## the reaction Rh(CH2CHCHCH2)(Cp)* + H* → Rh(CH2CHCHCH2)* + CpH* on Rh(211) precovered with 11.2 H per nm², 1.78 nm² cell
rev-vdW-DF2 results
remark: the barrier may be too low, as DFT didn't follow the whole path; DFT didn't follow the whole path
breaking Rh-C bond distance at the TS: 2.25 Å
C···H distance in the TS geometry (bond making): 1.42 Å
magnitude of the imaginary vibrational wavenumber at the saddle point, slab kept rigid: 765 cm-1
Q_ads^TS (Bader, net): 0.05 e
zero-point energy correction to the forward activation energy: -0.03 eV